1. ordered W0.75Mo0.25O3 in P4mm, tetragonal: GGA-PBEsol cell length a 5.298 Å, c 7.926 Å
2. ordered Ta1.5Nb0.5O5 in Pm, monoclinic, substitutional fluorine on the oxygen site (FO) (site 8 of 10), 10% F: DFT-LDA cell length a 3.811 Å, b 3.836 Å, c 13.11 Å, mean distance between the dopant and its 2 nearest neighbours 2.044 Å, relative change in mean atomic volume 1.381 %
3. ordered Hf0.5Ti0.5Si in P21/m, monoclinic, substitutional zirconium on the hafnium site (ZrHf), under +3% of biaxial strain in the (100) plane (on the ordered crystal's own axes), 25% Zr: GGA-PBE cell length a 5.072 Å, b 3.830 Å, c 6.963 Å, mean distance between the dopant and its 7 nearest neighbours 2.762 Å, relative change in mean atomic volume 0.299 %
4. SnSi6C7 in R3m, rhombohedral, substitutional gallium on the silicon site (GaSi) (site 5 of 6), 5.56% Ga: r2SCAN meta-GGA cell length a 3.152 Å, c 54.56 Å, mean distance between the dopant and its 4 nearest neighbours 2.029 Å, relative change in mean atomic volume 0.685 %